{"formula": "Tl2CuCl2F2", "sg": "Cmce, orthorhombic", "xc": "r2SCAN+rVV10", "electron effective mass mn* (density of states) [m_e]": 15, "conduction band effective density of states Nc at 300 K [cm⁻³]": 1.4e+21, "gap to the next-higher conduction band in the same spin channel [eV]": 0.00, "effective hole mass [m_e]": 0.87, "m*_DOS,h [m_e]": 1.5, "effective density of states for holes at T = 300 K [cm⁻³]": 4.4e+19}